Formula & Symmetry & System & Theory & Remark & Result \\
\hline
O$_8$Ti$_3$Zr & C2/m, No. 12 & - & rigid-ion Morse (force field) & - & average volume per atom 11 Å³ per atom \\
KNi$_2$O$_4$Rb$_3$ & Amm2, No. 38 & -2.4% isotropic strain within the (001) plane & r2SCAN & - & magnetization M 0.4 μB per atom \\
Sn$_2$Zr & Fddd, No. 70 & - & LDA & doubtful: it includes the strain energy of another functional's geometry & ΔH$_f$ -0.5 eV per atom \\
I$_6$LiNa$_2$Sb & P4/m, No. 83 & - & PBE+D3(BJ) & - & ΔH$_f$ -1.1 eV per atom \\
As$_6$GaIn$_6$Sb & R3m, No. 160 & - & PET-OMat-S (machine-learned potential) & - & bulk modulus K 48 GPa \\
CdMgO$_3$Zn & Imm2, No. 44 & uniaxial [100] strain of +1.5% & PBE & - & d$_{max}$ from O to its first coordination shell 2.223 angstrom; strain averaged over the two transverse directions -0.543 % \\
HfZrTi2N4 & Pmmm & -0.8% biaxial strain in the (010) plane & PBEsol & - & average volume per atom 11 Å³ per atom \\
GaIn$_2$S$_3$Se & P3m1, No. 156 & external pressure of 6 GPa & PBE & - & density of states within about 0.2 eV of the Fermi energy 0.456 states/eV per atom \\
MnCo & Pm-3m & -1.5% biaxial strain in the (111) plane & SCAN & - & magnetization M 2.1 μB per atom \\
BrClK$_2$ & P4/mmm, No. 123 & external pressure of 3 GPa & PBE & - & direction-averaged hole mass m$_h$ (harmonic mean) 1.254 mₑ \\
Al$_2$Ni$_3$P & R$\bar{3}$m, No. 166 & - & PET-OMat-S (machine-learned potential) & - & lowest q = 0 optical phonon frequency ν$_{opt}$ (minus sign if imaginary) -107.7 cm-1 \\
HfSc3 & P-6m2 & - & PBEsol & - & average volume per atom 23 Å³ per atom \\
Bi$_2$Te$_3$ & - & isolated sheet & revPBE+D3 & - & computed lowest direct band-gap energy E$_{dir}$ 1.270 eV \\
Sc2GaN3 & P-3m1 & - & PBEsol & - & average volume per atom 11 Å³ per atom \\
Ga$_6$NbTa & P4/mmm, No. 123 & -1.5% isotropic strain within the (001) plane & r2SCAN & - & density of states within about 0.2 eV of the Fermi energy 0.131 states/eV per atom; strain energy 8.171 meV atom⁻¹; direction-averaged in-plane stress σ$_{ip}$ (positive for tension) -5.560 GPa \\
NbS2Br2 & - & sheet & PBEsol & doubtful & direction-averaged hole mass m$_h$ (harmonic mean) 3.477 mₑ \\